First-principles data

We ran harmonic transition-state theory on optB88-vdW//rev-vdW-DF2 on the reaction Me-amd* + NH3* → HMe-amd* + NH2* on Ru(0001) (HMe-amd: N,N'-dimethylacetamidine, Me-amd: N,N'-dimethylacetamidinate) (remark: the same calculation in rev-vdW-DF2 missed its lab check on barriers) and found that its base-10 logarithm of the per-site forward rate constant in s⁻¹ at 200 °C and unit coverages is 3.6, its base-10 logarithm of the per-site forward rate constant in s⁻¹ at 300 °C and unit coverages is 4.8, its base-10 logarithm of the per-site forward rate constant in s⁻¹ at 400 °C and unit coverages is 5.6 and its log₁₀(k_−1/s⁻¹), reverse step, per site with θ = 1 for each reacting adsorbate, T = 300 °C is 9.0.
We ran r2SCAN+rVV10 with HSE06 band edges on a silicon interstitial (Si<sub>i</sub>) in B3 aluminum antimonide (remark: a lower state may be missing; a charge may not be stable; a further charge may be stable) and found that its minimum stable charge state is -2 e.
When TiCl4 adsorbed on Pt(111), with a quarter layer of O in fcc hollows (2×2) (coverage 0.94 per nm², intact) is calculated with vdW-DF2 (remark: not checked against measurements; a bond of the surface opens), the E<sub>slab</sub>+ads − E<sub>slab</sub> − E<sub>ads</sub>,free is -1.07 eV.
When one HCl molecule in amorphous C<sub>96</sub>H<sub>54</sub> (a-C:H, [H] = 36 at.%) (at one cell's bottleneck, in a ring of 25 C atoms, centred 1.47 Å from the nearest atom of the undisturbed glass, closest contact H to H 1.94 Å, at the transition state) is calculated with r2SCAN+rVV10 (remark: the glass is a bond-switching model; for the intact gas, which may also react with the glass), the QTAIM charge of the molecule is -0.01 e, the molecular bond length is 1.285 Å, the maximum displacement d<sub>max</sub> of any glass atom is 0.93 Å and the strain energy of the glass network is 1.10 eV.
We ran PBEsol on substitutional scandium (ScTa) in bcc tantalum (remark: this method missed its lab check) and found that its V<sub>rel</sub> is 3.1 Å3, its rate of change of formation energy with (110) in-plane biaxial tensile strain is -39 meV/% and its formation energy change per unit tensile strain under [100] uniaxial stress is -11 meV/%.
We ran ωB97M(2)//PBE0-D3(BJ) on the gas-phase reaction Co(MeCp)(chd) + NH3 → Co(NH2)(chd) + MeCpH (chd: 1,3-cyclohexadiene) (remark: not checked against measurements; the saddle lies below the separated products; far from the other functionals; the products need a change of spin; the barrier from the reactants' complex may be much higher) and found that its one-step enthalpic barrier at 298 K, measured from the isolated reactants is 289.6 kJ/mol.
We ran ωB97M-V//r2SCAN+rVV10 on the etch step *HfF5 + *O + HF(g) + H2O(g) → *HfF5-F + *O-H + H2O(g) (HF splitting its H-F bond over HfF5 and O, with H2O as the proton's relay) on amorphous HfO2 with 6.7 F per nm² (at a site where one Hf atom starts bonded to F at 1.89, F at 2.06, F at 2.09, F at 2.15, F at 2.16, O at 1.96 Å, 1.19 nm² cell) (remark: not checked against measurements; a barrierless path may exist; a better way to the gas may need less; a higher saddle may lie on the way; a lower path may exist; one patch of a glass that a learned potential made; one site of one small amorphous model; the saddle may be that of another motion; the surface is metastable, as it has a lower form) and found that its overall barrier including desorption (largest rise from any state to a later one) is 1.32 eV.
When TiF adsorbed on the N/Ti-terminated TiN(100) surface is calculated with rev-vdW-DF2, the minimum adsorbate–surface Ti–N distance is 2.06 Å, the shortest Ti_ads–Ti_surf distance is 2.50 Å and the d(Ti–F) in the adsorbate is 1.82 Å.
When an O atom (bonded to 1 In and 2 Ga; 3.08 Å from the defect) at an O vacancy holding two H (charge 0; as two H on metals; the missing O was bonded to 1 In, 2 Ga and 1 Zn; nearest metals Zn at 1.9 Å, Ga at 2.0 Å, In at 2.2 Å, Ga at 3.0 Å and Ga at 3.2 Å) in amorphous multicomponent oxide with In, Ga and Zn cations in a mole ratio of 1:2:1 is calculated with r2SCAN (remark: not checked against measurements; a learned potential made the glass; includes a lasting rearrangement of the glass; with the core hole its sign may differ), the initial-state O 1s core-level binding energy shift relative to the O average in the defect-free film is 0.45 eV and the initial-state oxygen 1s core-electron binding energy minus that of the same atom without the defect is 0.12 eV.
When the antiphase boundary on (110) in indium phosphide (InP) in F-43m (laterally shifted from the ideal geometry, n = 10×10²⁰ cm⁻³) is calculated with PBEsol on r2SCAN geometries (remark: not checked against measurements), the planar fault energy is 342 mJ/m².
We ran r2SCAN+rVV10 on an isolated slab with 6 metal-atom layers built from bulk P21/c Hf<sub>0.5</sub>Zr<sub>0.5</sub>O<sub>2</sub> in the (010) orientation (alternating Hf/Zr layers, coverage of 4 H<sub>2</sub>O per 27 Å² surface cell on each side) (remark: the same calculation in HSE06 missed its lab check; some molecules are loosely bound and turn easily; sensitive to the arrangement of H; the k-mesh can miss a band edge) and found that its IP (bulk VBM, higher-vacuum-level side) is 6.81 eV and its bulk-referenced IP of the surface with the lower vacuum energy is 5.63 eV.
We ran r2SCAN+rVV10 on an F atom (bonded to O of the surface) of reacted F2 (split into F (on Si) and FHO (with OH from the slab, with no bond to the surface)) on (101) surface of α-cristobalite SiO<sub>2</sub> with a single-silanol density of 4.9 nm⁻² (coverage 0.61 × 10¹⁴ cm⁻²) (remark: other products may be lower) and found that its r(F_ads–O_surf) is 1.43 Å and its vertical offset Δz from the highest non-H atom of the pre-adsorption surface is 2.2 Å.
We ran r2SCAN on HSE06 geometries on a complex of a substitutional oxygen impurity at the nitrogen site and the aluminum vacancy (ON–VAl) in wurtzite aluminum nitride (charge +1, spin 3/2, about Cs symmetry, nucleus: N with 4 Al at 1.89 Å, 2.87 Å from the atom with the most spin, mean of 2 alike) (remark: a state with opposed spins is lower; the ground state is unsure; in a test radical the isotropic part was over 25% off the all-electron value) and found that its ¹⁴N isotropic hyperfine coupling constant is 1.66 MHz and its b(¹⁴N) in A∥ = a + 2b is 0.97 MHz.
We ran transition-state theory on optB88-vdW//r2SCAN+rVV10 on MoO2Cl2 adsorbed on a full inhibitor layer of aniline (bound by aniline + OH* → C6H6N* + H2O; 2.7 per nm²), less one molecule per cell, on amorphous TiO<sub>2</sub> surface with an OH density of 4.1 nm⁻² (1.46 nm² slab cell, gas phase at 10 Pa) (remark: not checked against measurements; one patch of a glass that a learned potential made; with estimated vibrations) and found that its base-10 logarithm of the equilibrium fractional coverage of the intact adsorbate at 400 °C, without reactions is -3.0.
When an O-site vacancy near the SiO<sub>2</sub> (nitrided)/SiC (4H, polar faces) interface (3.9 Å into the amorphous SiO2 from interface 1, the Si face, (0001), of 4H-SiC against nitrided SiO2, at a site bonded to 2 Si, Fermi level at the VBM of 4H-SiC, against O2 molecules) is calculated with HISS (remark: one site in one model; not converged with the cell's size; not checked against measurements), the formation energy of the defect with charge q = +2 is 4.90 eV.
We ran DD-RSH-CAM on interstitial Ni in ferroelectric LiTaO3 in R3c (remark: a further charge may be stable; a lower state may be missing; this method missed its lab check) and found that its max. stable charge state q is 4 e and its minimum stable charge state is 0.00 e.
We ran HSE06 on r2SCAN geometries on an In atom (bonded to 5 O; 3.92 Å from the defect) at an O vacancy holding two H (charge +2; as one H on metal and a hydroxyl; the missing O was bonded to 4 In; nearest metals In at 2.0 Å, In at 2.1 Å, In at 2.7 Å, In at 2.8 Å and In at 3.8 Å) in In<sub>2</sub>O<sub>3</sub> in the amorphous state (remark: such values missed their lab check, which had only other elements; a learned potential made the glass) and found that its ¹¹⁵In quadrupole coupling C_Q (eQV_zz/h) is -269 MHz.
We ran scalar-relativistic ωB97M-V on the isolated neutral C–Cl diatomic system (most stable electronic state found within the spin-unrestricted approach) (remark: unlike r2SCAN's) and found that its number of unpaired electrons (n<sub>α</sub> − n<sub>β</sub>) at r = 0.2 Å is 1 and its number of unpaired electrons (n<sub>α</sub> − n<sub>β</sub>) at r = 0.7 Å is 1.
When the reaction Mo(CH2CHCH2)Cp(CO)2* → Mo(CH2CHCH)Cp(CO)2* + H* on Mo(110) precovered with 1.1 (Cp) per nm² (1.75 nm² cell) is calculated with harmonic transition-state theory on RPBE//rev-vdW-DF2 (remark: it may split as it lands; may be too fast, as any rise to the separated fragments isn't counted), the log10 of the forward rate coefficient in s⁻¹ at 200 °C is 7.6, the log10 of the forward rate coefficient in s⁻¹ at 300 °C is 8.6 and the log10 of the forward rate coefficient in s⁻¹ at 400 °C is 9.3.
When the surface step AlF* + H* → Al* + HF* on the Al/Rh-terminated RhAl(110) surface is calculated with harmonic transition-state theory on rev-vdW-DF2 (remark: this method missed its lab check on barriers; no saddle was found on the path), the base-10 logarithm of the per-site forward rate constant in s⁻¹ at 200 °C and unit coverages is -13.0, the base-10 logarithm of the per-site forward rate constant in s⁻¹ at 300 °C and unit coverages is -8.1 and the base-10 logarithm of the per-site forward rate constant in s⁻¹ at 400 °C and unit coverages is -4.6.
We ran r2SCAN+rVV10//rev-vdW-DF2 on a (311)-oriented surface of nickel disilicide (NiSi<sub>2</sub>) in Fm-3m (outer planes as cut: Ni/Si/Si/Ni at depths of 0.0/0.4/1.2/1.6 Å) (remark: not checked against measurements) and found that its E<sub>surf</sub> (at mid-range chemical potentials) is 2.0 J/m2.
When interstitial H (charge 0; as H on metal; nearest metals Zn at 1.7 Å, Zn at 1.7 Å, Ga at 3.1 Å, Ga at 3.2 Å and Zn at 3.4 Å) in InGaZnO<sub>4</sub> in the amorphous state is calculated with LAK on r2SCAN geometries (remark: not checked against measurements; a learned potential made the glass; the structure isn't a minimum in HSE06; this form is never the stable one in HSE06), the rms width of the whole ESR spectrum from In, Ga and H hyperfine coupling is 8.4 mT, the square root of the second central moment of the full EPR spectrum due to In, Ga and H hyperfine interactions without the nucleus contributing most is 5.1 mT and the spin-density participation ratio normalised to a cell of about 170 atoms is 0.100.
We ran CCSD(T)//ωB97X-D3(BJ) on the gas-phase dissociative ionization e⁻ + InH3(NCMe) → InH3⁺ (as loosely held pieces) + MeCN + 2 e⁻ (NCMe: acetonitrile) (remark: not checked against measurements) and found that its thermodynamic threshold energy at 0 K is 10.16 eV.
We ran r2SCAN-D4/SMD//B3LYP-D4 with no outer waters and a literature proton hydration energy on the aqueous equilibrium [SiF4(OH)]⁻ + H2O ⇌ [SiF4(OH)2]²⁻ + H⁺ (remark: the same calculation in ωB97M-V/SMD missed its lab check; the method's mean absolute error on like measurements is 4.0 log units) and found that its acid ionization constant (pK_a) at 25 °C is 16.3.
We ran transition-state theory on optB88-vdW//r2SCAN+rVV10 on the reaction Si-H* + GeCl4 → Si-GeCl3* + HCl on Si(100)-(2×1), with one H on each dimer atom (1.18 nm² cell, gas at 10 Pa) (remark: r2SCAN+rVV10 missed its lab check on sticking probabilities; other bonds change too; with estimated vibrations) and found that its lg(r<sub>net</sub> / s⁻¹) per site, competing pathways excluded, T = 150 °C is -11.3, its lg(r<sub>net</sub> / s⁻¹) per site, competing pathways excluded, T = 250 °C is -8.9, its lg(r<sub>net</sub> / s⁻¹) per site, competing pathways excluded, T = 350 °C is -7.2 and its lg(r<sub>net</sub> / s⁻¹) per site, competing pathways excluded, T = 450 °C is -6.0.
When a free-standing 3.04 nm thick (110) film of nickel monoaluminide (NiAl) in Pm-3m (number of atomic layers N = 15) is calculated with PBEsol on rescaled r2SCAN geometries (remark: this method missed its lab check on elements' work functions), the work function is 4.85 eV.
We ran rev-vdW-DF2 on r2SCAN+rVV10 geometries on one Cr atom on free-standing monolayer 1H-MoS2 with two S vacancies, one in each face and as close as they can be (remark: the same calculation in r2SCAN+rVV10 missed its lab check) and found that its adsorption energy at the most stable site, relative to the isolated atom (positive = bound) is 2.66 eV and its energy relative to an adatom on the pristine sheet at its deepest site is -1.28 eV.
We ran scalar-relativistic r2SCAN on the isolated neutral Tc–Te diatomic system (lowest-energy electronic state found) and found that its E(HOMO) at a distance of 0.35 Å is -4.46 eV, its E(HOMO) at a distance of 0.4 Å is -3.81 eV, its E(HOMO) at a distance of 0.45 Å is -3.99 eV, its E(HOMO) at a distance of 0.5 Å is -3.76 eV, its E(HOMO) at a distance of 0.6 Å is -4.03 eV and its E(HOMO) at a distance of 0.7 Å is -1.89 eV.
When an Al atom (in CH3Al; bonded to C, and to 3 Si and 3 Co of the surface) of reacted AlMe3 (split into CH3Al (on Co and Si) and 2 × CH3 (on Si)) on pristine CoSi<sub>2</sub>(111) terminated by a complete Si–Co–Si triple layer (coverage 0.91 × 10¹⁴ cm⁻²) is calculated with RPBE ΔSCF on r2SCAN+rVV10 geometries (remark: not checked against measurements; other products may be lower), the core-level Al 2p3/2 binding-energy shift (relative to Al bonded to 3 C in gaseous AlMe3, after adding the adsorbate-free surface's work function) is -1.57 eV.
We ran PBE0-D3(BJ)//ωB97X-D3(BJ) on the gas-phase DEA reaction Ta(O)H<sub>2</sub> + e⁻ → Ta(O)H + H⁻ (remark: not checked against measurements; a ground state's spin is unsure) and found that its thermodynamic threshold energy at 0 K is 2.56 eV.
We ran r2SCAN+rVV10//rev-vdW-DF2 on AlI<sub>4</sub> adsorbed on the Al/Sc-terminated Al<sub>3</sub>Sc(111) surface (remark: the same calculation in rev-vdW-DF2 missed its lab check; some starts fell apart, so it may be short-lived) and found that its formation energy w.r.t. Al(s) + HI(g) + H<sub>2</sub>(g) is -6.33 eV.
When the gas-phase reaction IrF5 → IrF4 + F is calculated with PBE0-D3(BJ) (remark: not checked against measurements), the ΔH<sub>rxn</sub> at 298 K is 174.8 kJ/mol and the reaction entropy change, ΔS<sub>r</sub>, at 298 K and 1 bar is 119 J/(mol K).